First-principles data

1. Br-terminated Si(100)-(2×1) (one Br per dimer atom), one impact of a neutral 50 eV Ar atom, incident at 30° from the normal, on a line that passes 1.79 Å from Br 2.1 Å above the top and 1.40 Å from Si at the top, slab at 0 K, depths below the host's highest atom, negative above it: r2SCAN molecular dynamics (remark: one trajectory, not a mean) distance from the projectile to its nearest atom (at 26.7 fs) 2.24 Å, distance from the projectile to its nearest atom (at 31.2 fs) 2.28 Å, distance from the projectile to its nearest atom (at 47.9 fs) 1.40 Å, distance from the projectile to its nearest atom (at 192.5 fs) 3.27 Å, distance from the projectile to its nearest atom (at 322.7 fs) 3.36 Å, distance from the projectile to its nearest atom (at 418.1 fs) 3.96 Å